First-principles data

| crystal | symmetry | case | functional | remark | result |
|---|---|---|---|---|---|
| SnSi₂ | I4̄m2 | -1.5% equibiaxial strain in (001) | PET-OMAD-S (machine-learned potential) | - | strain energy 3.515 meV atom⁻¹; mean in-plane stress σ_∥ (positive = tensile) -1.556 GPa |
| rock-salt zinc(II) oxide | - | +0.5% equibiaxial strain in (001) | HSE | doubtful: it includes the strain energy of another functional's geometry | strain energy 0.399 meV atom⁻¹ |
| CdHgS₂ | P3m1 | -2.4% equibiaxial strain in (101̄0) | GGA-PBEsol | - | strain energy 7.253 meV atom⁻¹; mean in-plane stress σ_∥ (positive = tensile) -1.829 GPa |
| PbS₂ (lead(IV) sulfide) | I4/mcm | +1% equibiaxial strain in (100) | r²SCAN | - | strain energy 0.870 meV atom⁻¹; mean in-plane stress σ_∥ (positive = tensile) 0.606 GPa |
| InAl2N3 | P3m1 | -3% uniaxial strain along [1-100], other dimensions held | PET-MAD-S 1.6+D3(BJ) (machine-learned potential) | - | strain energy 10.67 meV atom⁻¹; σ_uniaxial (tensile > 0) -9.592 GPa |
| Fe5Pt3Ni4 | Pm | -1.2% biaxial strain in the (001) plane | MACE-MPA-0 (machine-learned potential) | - | strain energy 3.988 meV atom⁻¹; mean in-plane stress σ_∥ (positive = tensile) -4.211 GPa |
| GeSi₃ | P6̄m2 | +0.75% equibiaxial strain in (112̄0) | GGA-PBEsol | - | strain energy 1.433 meV atom⁻¹; mean in-plane stress σ_∥ (positive = tensile) 1.486 GPa |
| Ni₄AuCuSn₂ | R3̄m | -1.5% axial strain in the [112̄0] direction | PET-OMat-S (machine-learned potential) | - | strain energy -0.300 meV atom⁻¹; σ_uniaxial (tensile > 0) 0.450 GPa |
| In3GaSbAs3 | Pm | -0.75% biaxial strain in the (001) plane | GGA-PBE | - | strain energy 1.006 meV atom⁻¹; mean in-plane stress σ_∥ (positive = tensile) -0.701 GPa |
| Hg₂SeTe | P3m1 | -2.4% axial strain in the [112̄0] direction | GGA-PBEsol | - | strain energy 2.062 meV atom⁻¹; σ_uniaxial (tensile > 0) -0.869 GPa |
| TiMoS₄ | P6̄m2 | +3% equibiaxial strain in (0001) | r2SCAN+D3(BJ) | - | strain energy 24.14 meV atom⁻¹; mean in-plane stress σ_∥ (positive = tensile) 6.869 GPa |
| trigonal selenium | - | +1% axial strain in the [112̄0] direction | LDA | doubtful: it relaxed to a cell whose proportions differ from the given one's by over 8% | strain energy 0.120 meV atom⁻¹; σ_uniaxial (tensile > 0) 0.338 GPa |
| Mn₂CoNi | Pmmm | -0.5% equibiaxial strain in (001) | MEAM (force field) | - | strain energy 0.491 meV atom⁻¹; mean in-plane stress σ_∥ (positive = tensile) -1.363 GPa |
| Ti₂SiGe | Pmmm | +0.8% axial strain in the [100] direction | MACE-MPA-0 (machine-learned potential) | - | strain energy 0.295 meV atom⁻¹; σ_uniaxial (tensile > 0) 0.756 GPa |
| GeSb₂Se₄ | - | two-dimensional (2D) nanosheet, uniaxially strained in-plane by -2%, normal to a shortest lattice vector | LDA | - | strain energy 2.475 meV atom⁻¹; uniaxial membrane stress (negative in compression) -2.085 N/m |
| Ge2Bi2Te5 | Cm | +1.6% biaxial strain in the (001) plane | GGA-PBE | - | strain energy 3.706 meV atom⁻¹; mean in-plane stress σ_∥ (positive = tensile) 1.142 GPa |
| Co₂PAs₂Cl | P2₁ | shear strain of +2.4% between the [001] and [010] directions | GGA-PBEsol | - | strain energy 1.770 meV atom⁻¹; shearing stress 1.610 GPa |
| Zn₂NiO₃ | P3̄m1 | under biaxial strain of -3% in the (0001) plane, other dimensions fixed | rigid-ion Morse (force field) | - | strain energy 26.07 meV atom⁻¹; mean in-plane stress σ_∥ (positive = tensile) -16.52 GPa |
| NaTa₃O₈ | Pmmn | -1.2% axial strain in the [010] direction | GGA-PBEsol | - | strain energy 0.806 meV atom⁻¹; σ_uniaxial (tensile > 0) -1.401 GPa |
| HgZn₃S₂Se₂ | Amm2 | +2% equibiaxial strain in (010) | Stillinger-Weber (force field) | - | strain energy 6.849 meV atom⁻¹; mean in-plane stress σ_∥ (positive = tensile) 2.361 GPa |
| Pb₃S₂Se | P3̄m1 | -1.6% equibiaxial strain in (0001) | LDA | - | strain energy 3.762 meV atom⁻¹; mean in-plane stress σ_∥ (positive = tensile) -1.401 GPa |
| Sc₅InN₆ | C2/m | +0.5% equibiaxial strain in (100) | WC | - | strain energy 0.806 meV atom⁻¹; mean in-plane stress σ_∥ (positive = tensile) 2.223 GPa |
| CaCo₂O₄ | Cmcm | under biaxial strain of -2.25% in the (001) plane, other dimensions fixed | LDA | doubtful | strain energy 14.81 meV atom⁻¹ |
| Pb₂ZrTiO₆ (PZT 50/50) | Amm2 | +4.5% equibiaxial strain in (001) | MACE-MPA-0 (machine-learned potential) | - | strain energy 41.80 meV atom⁻¹; mean in-plane stress σ_∥ (positive = tensile) 9.825 GPa |
| δ′-NbN | P63/mmc | -3% biaxial strain in the (11-20) plane, other dimensions held | PET-OMAD-S (machine-learned potential) | - | strain energy 43.80 meV atom⁻¹; mean in-plane stress σ_∥ (positive = tensile) -24.08 GPa |
| YSc₂InN₄ | P2/m | under biaxial strain of +3.6% in the (001) plane, other dimensions fixed | PET-OMAD-S (machine-learned potential) | - | strain energy 40.56 meV atom⁻¹; mean in-plane stress σ_∥ (positive = tensile) 13.69 GPa |
| TaNb3N4 | P-6m2 | +1.5% uniaxial strain along [0001] | PET-OMAD-S (machine-learned potential) | - | strain energy 4.471 meV atom⁻¹; σ_uniaxial (tensile > 0) 9.062 GPa |
| Ga₂PSb | R3m | -2% equibiaxial strain in (0001) | PET-MAD-S 1.6 (machine-learned potential) | - | strain energy 8.079 meV atom⁻¹; mean in-plane stress σ_∥ (positive = tensile) -2.743 GPa |
| Sb₂Se₂Te | - | two-dimensional (2D) nanosheet, strained +3% along both in-plane axes | MACE-MPA-0 (machine-learned potential) | - | strain energy 10.96 meV atom⁻¹; mean in-plane stress (σ_xx + σ_yy)/2 (negative in compression) 1.840 N/m |
| orthorhombic perovskite BTO | - | under biaxial strain of +3% in the (001) plane, other dimensions fixed | rigid-ion Morse (force field) | doubtful | strain energy 26.39 meV atom⁻¹; mean in-plane stress σ_∥ (positive = tensile) 10.22 GPa |
| Ti₄ZnPbC₂ | P6̄m2 | -3% axial strain in the [112̄0] direction | MACE-MPA-0 (machine-learned potential) | - | strain energy 8.897 meV atom⁻¹; σ_uniaxial (tensile > 0) -6.507 GPa |
| inverse spinel magnesium gallate | Imma | -1.6% axial strain in the [010] direction | r²SCAN | - | strain energy 2.327 meV atom⁻¹; σ_uniaxial (tensile > 0) -4.645 GPa |